Calculated properties

WRu2Li (space group Fm-3m), on the lattice of WRu2Zn by DFT-r2SCAN -> mean NN distance 2.632 angstrom, average distance from the Li site to its 8 nearest neighbors 2.632 angstrom
CuHg2InTe4 (space group Cm), +2.4% biaxial strain in the (010) plane by DFT-r2SCAN -> maximum first-shell bond length around mercury 2.916 angstrom, lattice strain perpendicular to the (010) planes -1.946 %
Pd5In (space group R32, rhombohedral) by DFT-r2SCAN -> resistivity ρ at 300 K 8 μΩ-cm
InGa3AlAs5 (space group R3m) by B3LYP (remark: without LO-TO splitting) -> highest-frequency Γ mode without LO–TO splitting 362 1/cm